Computed values

Task: estimate the r2SCAN+rVV10 result for a free-standing (111) slab of polar orthorhombic (Pca21) Hf0.5Zr0.5O2 with 5 cation layers (polar axis c, Hf and Zr in alternate planes, with 4 HF taken up on each face per 45 Å² cell) (remark: not checked against measurements).
Answer: mean F–cation separation for F bonded to 3 cations in the interior of the film 2.28 Å and average Bader charge of F coordinated by 3 cations in the film interior -0.81 e